Simulation summary

According to GGA-PBE, monoclinic Li₂Ag₅(100) (space group C2/m, No. 12) (4.9 Å thick) has a surface energy of 0.74 J/m2.
According to GGA-PBE, tetragonal Sc₂CN(110) (space group P4/mmm, No. 123) (6.9 Å thick) has a surface energy of 1.21 J/m2.
At the MACE-MPA-0 (machine-learned potential) level, monoclinic Y₂ScNbO₇(010) (space group Cm, No. 8) (4.8 Å thick) shows a surface energy of 1.34 J/m2.
According to GGA-PBE, rhombohedral La₂SbBi(112̄0) (space group R3̄m, No. 166) (6.9 Å thick) (remark: doubtful: it includes the strain energy of another functional's geometry) has a surface energy of 0.92 J/m2.
According to GGA-PBEsol, orthorhombic ordered Ge₀.₅Si₀.₅O₂(110) (space group C222₁, No. 20) (5.0 Å thick) has a surface energy of 0.59 J/m2.
At the GGA-PBE level, the (110) surface of Cs2SiF6 (space group Fm-3m) (12.5 Å film) (remark: doubtful: it includes the strain energy of another functional's geometry) shows a surface energy of 0.14 J/m2.
At the PBE+D3 level, the (100) surface of BaSrBi (space group Imm2) (5.1 Å film) (remark: doubtful: it includes the strain energy of another functional's geometry) shows a surface energy of 0.59 J/m2.
At the revPBE level, trigonal ordered Sc₀.₅Al₀.₅N(112̄0) (space group P3m1, No. 156) (6.7 Å thick) (remark: doubtful: it includes the strain energy of another functional's geometry) shows a surface energy of 1.40 J/m2.
According to GGA-PBE, palladium(110) (9.8 Å thick) has a surface energy of 1.60 J/m2. When Pd (fcc, Fm-3m) is measured, the mean surface energy is 2.1 J/m².
At the vdW-DF-cx level, orthorhombic ZrNiGe₂(100) (space group Pmn2₁, No. 31) (5.9 Å thick) (remark: doubtful: it includes the strain energy of another functional's geometry) shows a surface energy of 1.57 J/m2.
At the SevenNet-l3i5 (machine-learned potential) level, rhombohedral nickel monoaluminide(101̄0) (space group R3̄m, No. 166) (5.5 Å thick) shows a surface energy of 1.75 J/m2.
According to GGA-PBEsol, orthorhombic Al₅PAs₃Sb(010) (space group Imm2, No. 44) (6.1 Å thick) (remark: doubtful: it includes the strain energy of another functional's geometry) has a surface energy of 0.82 J/m2.
According to MACE-MPA-0 (machine-learned potential), orthorhombic TiMo(010) (space group Cmmm, No. 65) (4.6 Å thick) has a surface energy of 2.07 J/m2.
At the GGA-PBE level, monoclinic Te₈S(100) (space group C2, No. 5) (11.0 Å thick) (remark: doubtful: it includes the strain energy of another functional's geometry) shows a surface energy of 0.19 J/m2.
At the r2SCAN+rVV10 level, the (110) surface of zinc-blende AlAs (space group F-43m) (16.2 Å film) (remark: doubtful: it includes the strain energy of another functional's geometry) shows a surface energy of 0.98 J/m2.
At the PW91+U level, rhombohedral AgCu₃O₂(0001) (space group R3̄m, No. 166) (12.5 Å thick) (remark: doubtful: it includes the strain energy of another functional's geometry) shows a surface energy of 0.31 J/m2.